Calculated properties

Formula & System & Functional & Remark & Transition-state energy relative to the adsorbed state [eV] & Saddle-point energy relative to the isolated reactants [eV] \\
\hline
SiOCH model surface of methylated a-SiO2 (2.8 Si-CH3/nm², 1.4 OH/nm²) & reaction triazole → C2H2N3* + H* (by N-H scission, opening one of the surface's Si-O bonds; triazole = 1,2,4-triazole), 1.45 nm² supercell & r2SCAN+rVV10 & this method missed its lab check on barriers; one patch of a glass that a learned potential made; the slab may have a lower form & 2.17 & 1.18 \\